First-principles data

formula & space group & system & theory & remark & result \\
\hline
monoclinic HfO2 & No. 14 & Y_{Hf}-Li_{i}, charge +1, spin 1/2, about C1 symmetry, nucleus: Y with 7 O at 2.16 to 2.35 Å, part of the defect, 2.28 Å from the atom with the most spin & DD-PBE0 on HSE06 geometries & a lower, rearranged state exists & atomic spin population (Voronoi partitioning) -0.004 electrons \\
HfZrO4 & Pc & Al on Hf's site next to Ga on Hf's site, polar orthorhombic phase, Hf and Zr in alternate (001) planes, charge -1, spin 1/2, about C1 symmetry, nucleus: Hf with 7 O at 2.05 to 2.30 Å, 3.59 Å from the atom with the most spin & r2SCAN on HSE06 geometries & this charge is never the stable one & atomic spin population (Voronoi partitioning) 0.001 electrons \\
4H-SiC & - & Ga_{Si}-Mg_{Si}, 4H polytype, charge -1, spin 1, on the hexagonal site of Si and the quasi-cubic site of Si, about C1 symmetry, nucleus: Si with 4 C at 1.85 to 1.89 Å, 5.02 Å from the atom with the most spin & PBEsol on HSE06 geometries & the ground state is unsure & atomic spin population (Voronoi partitioning) 0.007 electrons \\
Si & - & Ag_{Si}, charge +1, spin 1, about Cs symmetry, nucleus: Si with 4 Si at 2.35 to 2.36 Å, 5.84 Å from the atom with the most spin, mean of 4 alike & HSE06 & the ground state is unsure & atomic spin population (Voronoi partitioning) 0.015 electrons; s contribution to the site's PAW-sphere spin magnetisation 0.001 electrons; Np↑ − Np↓ in the atom's PAW sphere 0.006 electrons; d-orbital spin population in the atom's PAW sphere 0.001 electrons \\
theta-Al2O3 & No. 12 & Hf_{Al}-Hf_{Al}, charge +1, spin 1/2, on the Al site with 6 O at a mean 1.93 Å and the Al site with 6 O at a mean 1.93 Å, about Cs symmetry, nucleus: Al with 4 O at 1.74 to 1.78 Å, 3.28 Å from the atom with the most spin, mean of 2 alike & PBEsol on HSE06 geometries & - & atomic spin population (Voronoi partitioning) 0.002 electrons \\
monoclinic ZrO2 & P21/c & Cl on O's site next to N on O's site, charge -1, spin 1/2, on the O site with 4 Zr at a mean 2.21 Å and the O site with 3 Zr at a mean 2.09 Å, about C1 symmetry, nucleus: Zr with 7 O at 2.06 to 2.30 Å, 5.56 Å from the atom with the most spin & DD-PBE0 on HSE06 geometries & - & atomic spin population (Voronoi partitioning) 0.005 electrons \\
cubic Y2O3 & Ia-3 & N on O's site next to a vacancy of Y, charge -1, spin 1/2, on the Y site with 6 O at a mean 2.28 Å, about C1 symmetry, nucleus: Y with 5 O at 2.25 to 2.30 Å and 1 N at 2.41 Å, 2.41 Å from the atom with the most spin & HSE06 & this charge is never the stable one & atomic spin population (Voronoi partitioning) 0.005 electrons; s contribution to the site's PAW-sphere spin magnetisation -0.001 electrons; Np↑ − Np↓ in the atom's PAW sphere -0.001 electrons; d-orbital spin population in the atom's PAW sphere 0.006 electrons; f-orbital spin population in the atom's PAW sphere 0.002 electrons \\
magnesium oxide (MgO) & - & Sc_{Mg}-Sc_{Mg}, charge +1, spin 1/2, about D2h symmetry, nucleus: O with 4 Mg at 2.06 to 2.16 Å and 2 Sc at 2.15 to 2.16 Å, 2.15 Å from the atom with the most spin, mean of 2 alike & r2SCAN on HSE06 geometries & - & atomic spin population (Voronoi partitioning) 0.048 electrons \\
zinc-blende SiGe & No. 216 & W_{Si}, an ordered alloy, charge 0, spin 1, about Td symmetry, nucleus: Si with 4 Ge at 2.40 Å, 3.95 Å from the atom with the most spin, mean of 12 alike & DD-PBE0 on HSE06 geometries & - & atomic spin population (Voronoi partitioning) 0.018 electrons \\
gallium phosphide (GaP) & - & Cd_{Ga}-Mg_{Ga}, charge -1, spin 1/2, about Cs symmetry, nucleus: Ga with 4 P at 2.30 to 2.37 Å, 2.3 Å from the atom with the most spin, mean of 2 alike & HSE06 & - & atomic spin population (Voronoi partitioning) -0.002 electrons; s contribution to the site's PAW-sphere spin magnetisation -0.003 electrons; Np↑ − Np↓ in the atom's PAW sphere -0.008 electrons; d-orbital spin population in the atom's PAW sphere 0.008 electrons \\
hexagonal La2O3 & No. 164 & F_{O}-Ge_{La}, charge +1, spin 1/2, on the O site with 6 La at a mean 2.73 Å, about Cs symmetry, nucleus: La with 7 O at 2.34 to 2.69 Å, 3.47 Å from the atom with the most spin, mean of 2 alike & r2SCAN on HSE06 geometries & this charge is never the stable one & atomic spin population (Voronoi partitioning) 0.006 electrons \\
β-Si3N4 & - & Si_{N}-Ti_{Si}, charge +3, spin 1, on the N site with 3 Si at a mean 1.74 Å, about Cs symmetry, nucleus: Si with 4 N at 1.72 to 1.78 Å, 3.99 Å from the atom with the most spin, mean of 2 alike & PBEsol on HSE06 geometries & - & atomic spin population (Voronoi partitioning) 0.005 electrons \\